{"compound": "SiO2 on the (001) surface of Si0.75Ge0.25 constrained in plane to the silicon lattice", "system": "Si atom (bonded to 1 H at 1.50 Å and 4 O at 1.68 to 1.76 Å; bonded to the added H; 3.3 Å into the amorphous SiO2 from the interface) at interstitial H (charge -1; 4.5 Å into the amorphous SiO2 from the interface) in a stack", "method": "r²SCAN ΔSCF on HSE06 geometries", "remark": "atoms' shifts narrowly missed their lab check; one small model of the interface; the alloy is an ordered stand-in; the frozen core made Si's shifts 12% too large in test molecules", "defect-induced shift in the Si 2p binding energy of the same atom [eV]": -2.09}
{"compound": "amorphous indium-gallium oxide (1:2 In:Ga)", "system": "In atom (bonded to 4 O; to 5 O without the defect; 2.86 Å from the defect) at an O vacancy holding two H (charge 0; as two H on metals; the missing O was bonded to 2 In and 1 Ga; nearest metals Ga at 1.9 Å, Ga at 2.7 Å, In at 2.9 Å, Ga at 3.2 Å and In at 3.3 Å)", "method": "DFT (r2SCAN)", "remark": "not checked against measurements; a learned potential made the glass; with the core hole its sign may differ", "initial-state In 1s core-level binding energy shift relative to the In average in the defect-free film [eV]": -0.16, "defect-induced initial-state shift in the In 1s binding energy of the same atom [eV]": 0.00}
{"compound": "Ir(100) slab, initially bare, with I surface coverage of 13.6 atoms per square nanometre", "system": "1.18 nm² cell", "method": "rev-vdW-DF2//r²SCAN+rVV10", "remark": "a rebuilt layer, which a real surface needn't reach; r2SCAN+rVV10 missed its lab check on level shifts", "Φ [eV]": 5.75, "Δφ vs. the unmodified surface [eV]": -0.06}
{"compound": "C2H6/Ni2Al3(10-11) (Al-terminated)", "method": "r²SCAN+rVV10//rev-vdW-DF2", "remark": "the same calculation in rev-vdW-DF2 missed its lab check", "adsorbate binding energy (negative = attractive) [eV]": -0.22, "energy of formation from CH4(g) and H2(g) [eV]": 0.58}
{"compound": "ceria (ceric oxide)", "space_group": "Fm-3m, cubic", "system": "Ar at an interstitial site (Ar_i), in the growth that favours it most, with chemical potentials relative to the elements of 0 eV for Ar", "method": "r²SCAN with HSE06 band edges", "remark": "a lower state may be missing; not checked against measurements", "formation energy in the +1 charge state with the Fermi level at the valence band maximum [eV]": 5.47, "formation energy in the 0 charge state with the Fermi level at the valence band maximum [eV]": 5.35, "E_form (EF at midgap) [eV]": 5.35}
{"compound": "ZnO (space group P6_3mc) doped with 5.9×10²⁰ cm⁻³ of Mo replacing 1.39% of the Zn atoms", "system": "periodic array of neutral dopants, at the undoped r2SCAN lattice, site symmetry 3m, no spin-orbit coupling", "method": "LAK on r²SCAN geometries", "remark": "not checked against measurements", "carrier group velocity at the Fermi surface divided by that of the pristine host band, corrected for the array's zone folding": 0.98, "unfolded spectral weight at the Fermi wave vector kF [%]": 96, "contribution of molybdenum orbitals to the band on the Fermi surface (FS) [%]": 0.9, "fraction of the band on the replaced host atom prior to doping, at the Fermi surface [%]": 0.6}
{"compound": "gaseous IrF3(OH)", "system": "name: trifluoro(hydroxo)iridium", "method": "binary-encounter-Bethe (BEB) theory on G0W0 levels//ωB97X-D3(BJ)", "remark": "not checked against measurements", "⟨σ_ion v⟩ for Maxwellian electrons at kT_e = 2 eV [m³/s]": 7e-17, "⟨σ_ion v⟩ for Maxwellian electrons at kT_e = 3 eV [m³/s]": 8.6e-16, "⟨σ_ion v⟩ for Maxwellian electrons at kT_e = 5 eV [m³/s]": 7.8e-15, "⟨σ_ion v⟩ for Maxwellian electrons at kT_e = 10 eV [m³/s]": 5.3e-14}
{"compound": "α-cristobalite SiO2(101) with 2.4 OSiMe3 and 2.4 OH per nm²", "system": "one impact of a neutral 25 eV Ar atom, incident along the normal, on a line that passes 1.79 Å from H 0.4 Å above the top and 1.19 Å from H 0.1 Å below the top, slab at 0 K", "method": "r²SCAN molecular dynamics", "remark": "not checked against measurements; one trajectory, not a mean", "exit angle of the scattered Ar from the surface normal [°]": 5, "θ_scat of reflected Ar (measured from the incident direction) [°]": 175}
{"compound": "SiHCl3 adsorbed on Si-terminated Mo3Si(110) precovered with 16.3 O per nm²", "system": "1.35 nm² cell", "method": "rev-vdW-DF2", "remark": "the surface itself rearranges; the layer rearranges into a lower form than its reference; the search may have missed a lower arrangement of the layer; may include a further rebuilding of the surface", "r_max(Cl–Si), adsorbate-internal bonds [angstrom]": 2.06, "intra-adsorbate Si–H bond length [angstrom]": 1.47}
{"compound": "otherwise clean Ge(001)-2×1", "system": "reaction SnH3* → SnH2* + H* (decomposition of an adsorbed fragment; the group's H moves to a surface Ge atom that is bonded to its site, and its Sn atom bonds to a surface Ge atom that is bonded to its site) at neighbouring atoms of two dimers in one row (Ge-SnH3 and Ge-H), 2.56 nm² cell", "method": "r²SCAN+rVV10", "zero-point correction to the activation barrier [eV]": -0.02}
{"compound": "dissociation of adsorbed CCHCHC to adsorbed CHCHC and C on the Ru(0001) surface with atomic oxygen preadsorbed at a coverage of 9.8 nm⁻²", "system": "1.02 nm² cell", "method": "harmonic transition-state theory on optB88-vdW//rev-vdW-DF2", "remark": "the same calculation in rev-vdW-DF2 missed its lab check on clean surfaces' barriers; the barrier may be too high, as the path starts above the reactants' lowest state", "log₁₀ of the forward rate constant kf (s⁻¹) at 200 °C": -12.2, "log₁₀ of the forward rate constant kf (s⁻¹) at 300 °C": -7.8, "log₁₀ of the forward rate constant kf (s⁻¹) at 400 °C": -4.8, "log10(k_rev/s⁻¹) at 300 °C, per site at unit coverages": 4.9}
{"compound": "pristine Co(0001) slab", "system": "gain peak (mostly the N-H stretch of NH bonded to C and two Co) in the infrared difference spectrum (after less before, reacting groups only, field normal to the surface, 20 cm-1 line width) of the step aniline → NHPh* + H* (aniline dissociates at a bond to H), 0.8 nm² cell", "method": "r²SCAN+rVV10", "remark": "not checked against measurements; the product may have lower forms", "increase in infrared intensity per cell (equivalent single line of the same height) [km/mol]": 1.2}
{"compound": "Al(CH3) adsorbed on Al/Rh-terminated RhAl(110) precovered with 9.9 Al per nm²", "system": "1.01 nm² cell", "method": "rev-vdW-DF2", "Bader charge on the adsorbate (net) [e]": 0.96, "Δφ on adsorption [eV]": 0.01, "ω_max of the adsorbate (harmonic) [1/cm]": 3005}
{"compound": "amorphous multicomponent oxide with In, Ga and Zn cations in a mole ratio of 1:4:1", "system": "O atom (bonded to 2 Ga and 1 Zn; 3.79 Å from the defect) at an O vacancy (charge +2; the missing O was bonded to 1 In, 1 Ga and 1 Zn; nearest metals Ga at 2.4 Å, Zn at 2.6 Å, In at 2.6 Å, Ga at 2.8 Å and Ga at 2.9 Å)", "method": "DFT (r2SCAN)", "remark": "not checked against measurements; a learned potential made the glass; without the cell's charged background, about 0.2 eV higher per unit of positive charge; with the core hole its sign may differ", "initial-state O 1s core-level binding energy shift relative to the O average in the defect-free film [eV]": 0.03, "defect-induced initial-state shift in the O 1s binding energy of the same atom [eV]": 0.24}
{"compound": "reaction CoCp(CO)2* → CoCp(CO)* + CO* on Co/Si-terminated CoSi(100) precovered with 15.4 H per nm²", "system": "1.56 nm² cell", "method": "RPBE//rev-vdW-DF2", "remark": "the barrier may be too high, as the path starts above the reactants' lowest state", "TS energy vs. gas-phase reactant [eV]": 1.22, "transition-state destabilisation relative to the clean surface, both energies referenced to the gas (positive = less stable) [eV]": 1.48}
{"compound": "zinc-blende boron monophosphide", "system": "F incorporated on the P sublattice (F_P)", "method": "hybrid DFT (HSE06)", "remark": "a charge may not be stable", "highest stable charge state [e]": 2}